Computed values

At the r2SCAN+U+rVV10 level, Co2WCl7 (P2/c, monoclinic) shows a ΔH_f of -1.0 eV per atom.
According to DFT (PBE), K4TiS4 (P-421c, tetragonal) (spin-unpolarized) has a theoretical energy band gap of 2.5 eV.